First-principles data

## triclinic C<sub>4</sub>H<sub>5</sub>BrClN<sub>3</sub> [P-1], +3% isotropic strain within the (001) plane
r2SCAN+D3(BJ) results
E(ε) − E(0): 1.161 meV atom⁻¹
mean biaxial stress (tension positive): 0.468 GPa

## tetragonal BaTiO3 [P4mm], +1.2% uniaxial strain along [110]
LDA results
E(ε) − E(0): 1.584 meV atom⁻¹
uniaxial stress (+ tensile, − compressive): 3.513 GPa

## cubic Np3 Se4 [I-43d], ε_[001] = +1.2%, uniaxial
MACE-MPA-0 (machine-learned potential) results
E(ε) − E(0): 1.360 meV atom⁻¹
uniaxial stress (+ tensile, − compressive): 1.522 GPa

## monoclinic Al3 Ga3 N7 Sc1 [Cm], uniaxial ε_[010] = -4.5%, ε<sub>⊥</sub> = 0
MACE-MPA-0 (machine-learned potential) results
E(ε) − E(0): 25.29 meV atom⁻¹
uniaxial stress (+ tensile, − compressive): -16.13 GPa

## A15 Ti<sub>3</sub>Ir [Pm-3n], ε_[001] = -1%, uniaxial
MACE-MPA-0 (machine-learned potential) results
E(ε) − E(0): 0.437 meV atom⁻¹
uniaxial stress (+ tensile, − compressive): -0.923 GPa

## orthorhombic tin telluride [Pnma], +2.4% isotropic strain within the (100) plane
rev-vdW-DF2 results
E(ε) − E(0): 7.912 meV atom⁻¹
mean biaxial stress (tension positive): 1.559 GPa

## Ti3Ru2Cu [P4/mmm], +2.4% uniaxial strain along [001]
PET-MAD-S 1.6 (machine-learned potential) results
E(ε) − E(0): 3.316 meV atom⁻¹
uniaxial stress (+ tensile, − compressive): 3.033 GPa

## CuGaO2 [Pna21], -2.4% uniaxial strain along [001]
PET-OMat-S (machine-learned potential) results
E(ε) − E(0): 2.949 meV atom⁻¹
uniaxial stress (+ tensile, − compressive): -3.117 GPa